Simulation summary

InP, antisite phosphorus on the indium sublattice next to a beryllium substitutional on indium, charge -1, atom: Be with 4 P at 2.22 Å, part of the defect / r2SCAN ΔSCF (remark: such values missed their lab check, which had only other elements; one k-point can split like atoms by about 0.3 eV; functionals differ on Be's initial-state shifts) / Be 1s initial-state CLS vs. Be_In (q = -1) -0.13 eV / final-state component of the Be 1s CLS (vs. Be_In with q = -1) -0.07 eV
cubic C (space group Fd-3m), sulfur substitutional next to a beryllium substitutional, charge 0, atom: Be with 3 C at 1.61 Å and 1 S at 1.76 Å, part of the defect / r2SCAN ΔSCF (remark: such values missed their lab check, which had only other elements; one k-point can split like atoms by about 0.3 eV; functionals differ on Be's initial-state shifts) / Be 1s initial-state CLS vs. Be_C (q = -2) 3.24 eV / final-state component of the Be 1s CLS (vs. Be_C with q = -2) -0.05 eV
AlN, germanium substitutional on aluminum next to a beryllium substitutional on aluminum, charge 0, atom: Be with 4 N at 1.80 to 1.92 Å, part of the defect / r2SCAN ΔSCF (remark: such values missed their lab check, which had only other elements; functionals differ on Be's initial-state shifts) / Be 1s initial-state CLS vs. Be_Al (q = -1) 0.53 eV / final-state component of the Be 1s CLS (vs. Be_Al with q = -1) 0.04 eV